Computed values

low-density non-crystalline InGaZnO4 (mass density 4.75 g/cm³), Ga atom (bonded to 4 O at 1.80 to 1.93 Å), quenched, defect-free, sample ID 4
functional: r2SCAN
remark: such values missed their lab check; a learned potential made the glass
quadrupole coupling C_Q of ⁷¹Ga: 18.4 MHz
field-gradient asymmetry η: 0.44